* (001) rock-salt magnesium sulphide surface, 5.2 Å thick: HSE06@PBE theoretical Eg (direct) 4.429 eV